CdI2-type platinum(IV) oxide, atomically thin sheet, 2L | PBEsol | valence band maximum below the vacuum level: 7.16 eV
LiGaS2 in Pmn21, (100) surface, 9.5 Å film | PBEsol | valence band maximum below the vacuum level: 6.11 eV
Sn3CGe2 in P3m1, (11-20) surface, 4.1 Å film | PBE | valence band maximum below the vacuum level: 4.47 eV
ordered Sn0.5Ge0.5Se in Pmc2_1, atomically thin sheet, 1L nanosheet | rev-vdW-DF2 (remark: doubtful) | valence band maximum below the vacuum level: 4.89 eV